{"compound": "B3 AlP", "system": "+3% (001) biaxial strain, out-of-plane dimension fixed", "method": "PBEsol", "average distance from each atom to its closest neighbor [Å]": 2.416, "shortest P–neighbor distance in the first coordination shell [Å]": 2.416, "distance from P to its farthest first-shell neighbor [Å]": 2.416}